Compound & Symmetry & System & Functional & Remark & Result \\
\hline
gallium bismuthide & Fm$\bar{3}$m, No. 225 & - & DFT (r2SCAN) & without LO-TO splitting & ω$_{max}$(Γ) 105 cm-1 \\
stannite Cu$_2$HgGeS$_4$ & - & - & DFT-PBEsol & without LO-TO splitting & ω$_{max}$(Γ) 367 cm-1 \\
HfZrCSb & P$\bar{6}$m2, No. 187 & - & HSE03+SOC & - & volume 17.5 A^3/atom \\
orthorhombic bismuth metasilicate & Cmc2$_1$, No. 36 & uniaxial ε_[100] = -3%, ε$_⊥$ = 0 & DFT-PBEsol & - & calculated minimum direct band gap 2.618 eV \\
RbAcSeTe & R3m, No. 160 & - & DFT (r2SCAN) & without LO-TO splitting & ω$_{max}$(Γ) 132 cm-1 \\
Ti$_2$CuAg$_3$ & P$\bar{6}$m2, No. 187 & -1.5% (11$\bar{2}$0) biaxial strain & EAM (force field) & - & lowest optical phonon frequency at Γ (imaginary shown as negative) -39.48 cm-1 \\
chromium diarsenide & P$\bar{6}$m2, No. 187 & - & WC & without LO-TO splitting & ω$_{max}$(Γ) 346 cm-1 \\
NbSnS$_2$Se$_2$ & P$\bar{6}$m2, No. 187 & - & HSE06+D3(BJ) & without LO-TO splitting & ω$_{max}$(Γ) 385 cm-1 \\
TiIr$_2$In & I4/mmm, No. 139 & using the HfIr$_2$In cell parameters & r2SCAN+SOC & - & mean density of states in a window of roughly ±0.2 eV centred on E$_F$ 0.301 states/eV per atom; average v$_F$ 6.500 10⁵ m/s \\
Ba2NBr & R-3m & - & DFT (LDA) & - & volume 27.2 A^3/atom \\
Sc2ZrPdPt2 & C2/c & +1% biaxial strain in the (001) plane & DFT (LDA) & - & mean density of states in a window of roughly ±0.4 eV centred on E$_F$ 0.548 states/eV per atom \\
In$_3$GaNSb$_3$ & R3m, No. 160 & - & PET-MAD-S 1.6 (machine-learned potential) & - & formation energy per atom 0.05 eV per atom \\
Nb3MoCN2 & Immm & - & optB86b-vdW & - & calculated electronic band gap 0.00 eV \\
SrCaCoAl & Cm, No. 8 & - & SevenNet-0 (machine-learned potential) & - & Γ-point frequency of the computational cell's topmost phonon branch 296.4 cm-1 \\
PbSi3CGe3 & Pmm2 & +3.6% biaxial strain in the (100) plane, other dimensions held & DFT-PBEsol & - & lowest optical phonon frequency at Γ (imaginary shown as negative) 74.67 cm-1 \\
Ba$_2$ZnWSe$_6$ & Fm$\bar{3}$m, No. 225 & - & DFT (r2SCAN) & - & formation energy per atom -1.04 eV per atom \\